Crystal; Symmetry; Theory; Atomic volume [Å³ per atom]
ordered Ta0.5Nb0.5Mo; Fm-3m, cubic; r²SCAN; 16.6